Formula; System; Functional; Remark; Favored charge state at E_F = E_V of orthorhombic Hf0.5Zr0.5O2 [e]; Stable charge state with the Fermi level at the CBM of orthorhombic Hf0.5Zr0.5O2 [e]
O_i near the o-Hf0.5Zr0.5O2(100)/a-SiO2 interface; 0.5 Å into the amorphous SiO2 from interface 2, bonded to 1 O + 1 Zr at charge 0, bonded to 1 Hf + 1 Si + 1 Zr at charge -2; r2SCAN; "one site in one model; shallow levels aren't counted; the defect moves or rebonds away from this site"; 0.00; -2